DFT results

## LiKSe₆At₂ in R3
DFT (PBEsol) results
remark: doubtful
ε∞ (isotropic average): 9.022
long-wavelength refractive index n∞ averaged over polarisation directions: 3.004

## Cu₃Ru₅ in P6̄m2
HSEsol results
calculated electronic band gap: 0.00 eV

## FeCe₂KO₆ in R3̄
hybrid DFT (HSE06) results
remark: doubtful: the run may have ended in a false, metastable or unconverged electronic or spin state
magnetization M: 0.10 μB per atom

## SnBe₂SiP₄ in I4̄, +1% biaxial strain in the (001) plane
DFT (r2SCAN) results
lowest Γ-point phonon frequency excluding acoustic modes (imaginary reported as negative): 140.5 cm^-1
ε∞ (isotropic average): 9.320
long-wavelength refractive index n∞ averaged over polarisation directions: 3.053

## RbMgAgTe2 in I-4m2
PET-OMat-S (machine-learned potential) results
lowest Γ-point phonon frequency excluding acoustic modes (imaginary reported as negative): 41.81 cm^-1

## TiO₂ in Fd3̄m
CHGNet 0.3.0 (machine-learned potential) results
remark: without LO-TO splitting
highest optical phonon frequency at Γ: 627 cm^-1
measured: TiO2 (rutile, P42/mnm): highest zone-centre phonon 24.78 THz (B2g mode, Raman scattering)

## ZrV5 in Cmmm
DFT (PBEsol) results
aggregate compressional wave velocity VP: 5.293 km s⁻¹
polycrystalline shear wave velocity: 1.730 km s⁻¹
Debye characteristic temperature from elastic data: 240.9 K

## RhAgRb₂H₆ in P3̄m1
HSE12s results
calculated Eg^dir: 3.441 eV